Simulation summary

crystal  symmetry  case  method  mean distance to the nearest neighbour [Å]  distance between the film's outermost nuclei [Å]  shortest distance between two atoms [Å]
tantalum ruthenium germanide TaRuGe  P-6m2  (11-20) facet, 8.5-Å-thick slab  DFT (r2SCAN)  2.557  6.804  2.396